At the PBEsol+DMFT level, tetragonal NiTa4 (space group I4/m) shows a highest long-lived on-site d-electron moment in the paramagnetic (PM) phase of 0.124 μ_B, a largest instantaneous d-shell magnetic moment of 1.074 μ_B and a quasiparticle mass enhancement of 1.092. At the PBEsol+DMFT level, cubic tetracobalt nitride (space group Pm-3m) (at 8 GPa) shows a highest long-lived on-site d-electron moment in the paramagnetic (PM) phase of 1.676 μ_B and a largest instantaneous d-shell magnetic moment of 1.896 μ_B. At the PBEsol+DMFT level, Sc6Ru3Rh2 (space group Immm) shows a highest long-lived on-site d-electron moment in the paramagnetic (PM) phase of 0.058 μ_B, a largest instantaneous d-shell magnetic moment of 1.418 μ_B and a quasiparticle mass enhancement of 1.046. According to PBEsol+DMFT, tetragonal Pd7Co (space group I4/mmm) has a highest long-lived on-site d-electron moment in the paramagnetic (PM) phase of 1.917 μ_B and a largest instantaneous d-shell magnetic moment of 2.014 μ_B. At the PBEsol+DMFT level, orthorhombic IrTiSi (space group Pnma) (at 15 GPa) shows a highest long-lived on-site d-electron moment in the paramagnetic (PM) phase of 0.166 μ_B, a largest instantaneous d-shell magnetic moment of 1.604 μ_B and a quasiparticle mass enhancement of 1.130. According to PBEsol+DMFT, trigonal NbZrSe2Te2 (space group P-3m1) (on the lattice of ZrTiSe2Te2) has a highest long-lived on-site d-electron moment in the paramagnetic (PM) phase of 0.356 μ_B, a largest instantaneous d-shell magnetic moment of 1.740 μ_B and a quasiparticle mass enhancement of 1.205. At the PBEsol+DMFT level, rhombohedral CuCo3Mo3 (space group R3m) (at 8 GPa) shows a highest long-lived on-site d-electron moment in the paramagnetic (PM) phase of 0.388 μ_B, a largest instantaneous d-shell magnetic moment of 1.748 μ_B and a quasiparticle mass enhancement of 1.510. According to PBEsol+DMFT, tetragonal Al4Ir2Fe (space group P4_2/mmc) has a highest long-lived on-site d-electron moment in the paramagnetic (PM) phase of 0.183 μ_B, a largest instantaneous d-shell magnetic moment of 1.603 μ_B and a quasiparticle mass enhancement of 1.182. According to PBEsol+DMFT, rhombohedral Fe3MnSi4 (space group R3) has a highest long-lived on-site d-electron moment in the paramagnetic (PM) phase of 0.567 μ_B, a largest instantaneous d-shell magnetic moment of 1.891 μ_B and a quasiparticle mass enhancement of 1.503. According to PBEsol+DMFT, monoclinic Sn4Fe3 (space group C2/m) (at 3 GPa) has a highest long-lived on-site d-electron moment in the paramagnetic (PM) phase of 1.215 μ_B, a largest instantaneous d-shell magnetic moment of 2.038 μ_B and a quasiparticle mass enhancement of 2.746. At the PBEsol+DMFT level, cubic Co2Zr (space group Fd-3m) shows a highest long-lived on-site d-electron moment in the paramagnetic (PM) phase of 0.224 μ_B, a largest instantaneous d-shell magnetic moment of 1.472 μ_B and a quasiparticle mass enhancement of 1.400. According to PBEsol+DMFT, tetragonal Mn4ZnSe2Te3 (space group I-4m2) has a highest long-lived on-site d-electron moment in the paramagnetic (PM) phase of 4.815 μ_B and a largest instantaneous d-shell magnetic moment of 4.834 μ_B.